According to HSEsol, Fr3HF2 (space group P-3m1) has a stiffness matrix element C33 of 28.21 GPa, a stiffness matrix element C44 of 12.39 GPa, a Voigt-Reuss-Hill Poisson ratio ν_VRH of 0.287, an isotropic aggregate VP of 2.164 km/s, a transverse acoustic velocity vT in polycrystalline form of 1.183 km/s and a θD from elastic constants of 127.3 K.
At the GGA-PBEsol level, NbKSe2 (space group P6_3/mmc) shows a stiffness matrix element C33 of 132.1 GPa, a stiffness matrix element C44 of 39.24 GPa, a Voigt-Reuss-Hill Poisson ratio ν_VRH of 0.236, an isotropic aggregate VP of 4.679 km/s, a transverse acoustic velocity vT in polycrystalline form of 2.749 km/s and a θD from elastic constants of 322.8 K.